Calculations on interstitial Ru in Ta3N5 (Cmcm) with DFT-r2SCAN yield a net atomic charge of Ru from Bader analysis, defect charge state +6 of 1.47 e, a net atomic charge of Ru from Bader analysis, defect charge state +5 of 1.40 e, a net atomic charge of Ru from Bader analysis, defect charge state +4 of 1.26 e, a net atomic charge of Ru from Bader analysis, defect charge state +2 of 0.87 e, a net atomic charge of Ru from Bader analysis, defect charge state +1 of 0.58 e and a net atomic charge of Ru from Bader analysis, defect charge state 0 of 0.33 e.